Simulation summary

At the PBEsol on r2SCAN+rVV10 geometries level, perovskite SrZrO3 with 1 Mg for Zr and 2 Ta for Zr in 8 formula units (lowest arrangement found, stress-free, space group P-1, pseudocubic axes a ≤ b ≤ c) (remark: not checked against measurements) shows a mean Z*aa(Ta) of 7.09 e, an average Born effective charge of Ta along the b axis of 6.48 e, an average Born effective charge of Ta along the c axis of 6.49 e, a mean Z*aa(Zr) of 5.84 e, an average Born effective charge of Zr along the b axis of 6.01 e and an average Born effective charge of Zr along the c axis of 6.01 e.